Q: What does HSE06 give for Se_As-H_i in GaAs (charge +1, spin 1/2, about C3v symmetry, nucleus: As with 4 Ga at 2.42 to 2.45 Å, 4.61 Å from the atom with the most spin, mean of 3 alike) (remark: this charge is never the stable one; the isotropic part lacks core polarization; in a test radical the isotropic part was over 25% off the all-electron value)?
A: The isotropic part of the ⁷⁵As hyperfine interaction is 18.4 MHz and the ⁷⁵As dipolar hyperfine coupling A_dip (A∥ = A_iso + 2A_dip) is 12.3 MHz.

Task: estimate the binary-encounter-Bethe (BEB) theory on G0W0 levels//ωB97X-D3(BJ) result for gaseous AuMe(PF3) (name: methyl(trifluorophosphine)gold) (remark: not checked against measurements).
Answer: peak value of the total electron ionisation cross-section Q_ion 15.6 Å² and energy of the electron-impact ionisation cross-section maximum 87 eV

Task: estimate the r2SCAN+rVV10 result for the band of the Mo-O stretch of O bonded to Mo and Zr (the higher in wavenumber of 2 such; one mode per cell) at the reacting site after the step MoO2Cl2 → MoO2Cl* + Cl* on bare (-111) surface of monoclinic ZrO2 (cell area 1.3 nm²) (remark: the product may have lower forms).
Answer: ⟨d⟩ of the stretching bonds 1.723 Å and longitudinal Cartesian force constant between the bonded atoms 40.7 eV/Å²

Task: estimate the RPBE//rev-vdW-DF2 result for the reaction MoCp2Cl2(g) + SiH4(g) → Mo(s) + 2 CpH(g) + SiCl2(g) + H2(g) (remark: this method missed its lab check, putting depositions too far uphill).
Answer: electronic reaction energy ΔEr 0.36 eV, Gibbs free energy of reaction at 200 °C and 1 bar partial pressure of each gas -1.30 eV, Gibbs free energy of reaction at 300 °C and 1 bar partial pressure of each gas -1.63 eV and Gibbs free energy of reaction at 400 °C and 1 bar partial pressure of each gas -1.96 eV

Task: estimate the r²SCAN result for an O atom (bonded to 2 Ga and 2 Zn; 3.49 Å from the defect) at interstitial H (charge -1; as a hydroxyl; nearest metals Zn at 2.5 Å, Zn at 2.6 Å, Zn at 2.6 Å, Ga at 2.7 Å and In at 2.7 Å) in amorphous InGaZnO_x (In/Ga/Zn molar ratio 2/1/3) (remark: not checked against measurements; a learned potential made the glass; it may ionize in a larger cell; metals trap two of the electrons, and in HSE06 such forms are almost never as stable as charge +1; without the cell's charged background, about 0.2 eV higher per unit of positive charge; with the core hole its sign may differ).
Answer: initial-state O 1s core-level binding energy shift relative to the O average in the defect-free film 0.13 eV and O 1s BE shift (initial state only, same atom, defective minus pristine) 0.09 eV

Q: What does ωB97M-V//r2SCAN+rVV10 give for the reaction In(tfac)2* + F* → In vacancy + InF(tfac)2(g) (tfac = trifluoroacetylacetonate) at a top In atom (originally bonded to 6 F) on (01-12)-oriented InF3 surface (1.17 nm² surface cell) (remark: not checked against measurements; a state may be metastable)?
A: The desorption energy (E_des) of the etch product is 3.92 eV.

Task: estimate the r2SCAN+rVV10 result for the (V_S + F) complex near the h-BN/monolayer-MoS2 interface (1.5 Å from interface 1 in monolayer MoS2) (remark: one site in one model; includes a wider rearrangement of the stack; the same calculation in HSE06 missed its lab check).
Answer: thermodynamic charge transition level ε(+1/0) relative to the valence band maximum of monolayer MoS2 1.07 eV

Task: estimate the PBE0-D3(BJ) on r2SCAN+rVV10 geometries result for the reaction Nb-O + HBr → Nb-Br + H-O of one molecule with one Nb-O bond in amorphous Nb2O5 (at one 1.94 Å bond picked as typical, with the attacked Nb bonded to 7 O, and the leaving O to 2 Nb at an angle of 166° to the bond) (remark: not checked against measurements; a learned potential made the glass; the search is unsure in glasses with a metal).
Answer: initial-state energy (molecule next to the bond) referenced to the free gas and the bare glass 0.82 eV

Task: estimate the LAK on r2SCAN geometries result for a Zn atom (bonded to 4 O; 3.96 Å from the defect) at an O vacancy holding one H (charge -1; as H on metal; the missing O was bonded to 3 Ga; nearest metals Ga at 1.5 Å, Ga at 1.9 Å, Ga at 2.0 Å, Zn at 2.5 Å and Zn at 3.4 Å) in amorphous Ga-Zn oxide (Ga:Zn = 1:2) (remark: such values missed their lab check; a learned potential made the glass; it may ionize in a larger cell; metals trap two of the electrons, and in HSE06 such forms are almost never as stable as charge +1).
Answer: electric quadrupole interaction constant C_Q(⁶⁷Zn) -24.4 MHz

Q: What does rev-vdW-DF2 give for Zn(C2H5)2 adsorbed on Ru(0001) precovered with 1.3 hfac per nm² (1.59 nm² cell, hfac: hexafluoroacetylacetonate) (remark: an adsorbed state may be short-lived; it may split as it lands)?
A: The total net Bader charge summed over the adsorbate atoms is 0.06 e, the ΔΦ_ads is -0.20 eV and the highest harmonic vibrational frequency of the adsorbate is 3000 cm⁻¹.

Q: What does r2SCAN+rVV10 give for zinc-blende-type AlN alloyed with In and Y at cation fractions of 12.5% and 12.5%, respectively (relaxed lattice parameters and positions (zero stress), one Al36In6Y6N48 SQS, no configurational averaging) (remark: not checked against measurements)?
A: The a lattice parameter is 4.547 Å.

Task: estimate the r²SCAN result for a Ge_Ir center in IrO2 (P4_2/mnm, #136) (remark: not checked against measurements).
Answer: solution energy of Ge relative to bulk Ge and bulk Ir -2.16 eV